Simulation summary

crystal & symmetry & method & result \\
\hline
C$_{10}$H$_{8}$N$_{2}$O$_{3}$S & P$\bar{1}$ & r2SCAN+rVV10 & E$_{f}$ -0.24 eV/atom \\
As$_{2}$O$_{8}$RaZr & C2/m & DFT-r2SCAN & principal EFG component V$_{zz}$ at the As site -6.73 ×10²¹ V/m²; EFG asymmetry parameter η at the As site 0.01; magnitude of e²qQ/h at the As site 50.6 MHz; frequency of the uppermost As NQR line 25.3 MHz \\